First-principles data

Task: estimate the r²SCAN result for interstitial C paired with Ni substituting for Mo in cubic Mo (Im3̄m, #229) (108-site supercell, 3.59 Å apart, sharing 2 host neighbours, C beside 6 Mo).
Answer: minimum C-Mo distance 1.95 Å